HSE06 with spin–orbit coupling predicts that p-type carriers in ZnInGaSe3S in #1 has a Seebeck coefficient at 900 K and a carrier concentration of 1e+18 cm⁻³ of 719 uV/K, a Seebeck coefficient at 900 K and a carrier concentration of 1e+19 cm⁻³ of 521 uV/K, a Seebeck coefficient at 900 K and a carrier concentration of 1e+20 cm⁻³ of 328 uV/K and a Seebeck coefficient at 900 K and a carrier concentration of 1e+21 cm⁻³ of 157 uV/K.
HSE06 with spin–orbit coupling predicts that p-type carriers in Ba2CaWN4 in #70 has a Seebeck coefficient at 900 K and a carrier concentration of 1e+18 cm⁻³ of 718 uV/K, a Seebeck coefficient at 900 K and a carrier concentration of 1e+19 cm⁻³ of 519 uV/K, a Seebeck coefficient at 900 K and a carrier concentration of 1e+20 cm⁻³ of 322 uV/K and a Seebeck coefficient at 900 K and a carrier concentration of 1e+21 cm⁻³ of 128 uV/K.